Calculated properties

At the r2SCAN+rVV10 level, Mg<sub>3</sub>CdTe<sub>4</sub> [P-4m2, tetragonal] shows a volume of 33.7 Å³/atom.
At the r2SCAN meta-GGA level, the (120) surface plane of orthorhombic La3AuN [Pnma, No. 62] shows a surface energy of 0.87 J/m2.
At the r2SCAN, against HSE06's band edges level, the aluminum interstitial in Cd<sub>2</sub>Si<sub>2</sub>As<sub>3</sub>P [C2, monoclinic] shows a defect's donor level, below the conduction-band bottom of 0.48 eV, a defect's acceptor level, above the valence-band top of 1.36 eV and a defect's deepest level, from the nearer band edge of 0.81 eV.
According to r2SCAN+rVV10, a (10-11)-oriented CaIn<sub>2</sub>P<sub>2</sub> surface [P6<sub>3</sub>/mmc, hexagonal] (remark: may be polar) has a surface energy of 0.99 J/m2.
At the HSE06 hybrid DFT level, Sr<sub>3</sub>Bi<sub>2</sub>O [Pbam, orthorhombic] (remark: without spin-orbit coupling) shows a calculated band gap of 0.11 eV.
According to HSE06 hybrid DFT, Pb<sub>2</sub>CdTeO<sub>6</sub> [P2<sub>1</sub>/c, monoclinic] has a net magnetic moment of 0.00 μB/atom.
At the r2SCAN meta-GGA level, ScTaN<sub>2</sub> [P6<sub>3</sub>/mmc, hexagonal] shows a formation energy of -1.87 eV/atom.
According to r2SCAN meta-GGA, a (112)-oriented Sc<sub>4</sub>PtGe<sub>3</sub> surface [Pmm2, orthorhombic] has a surface energy of 1.27 J/m2.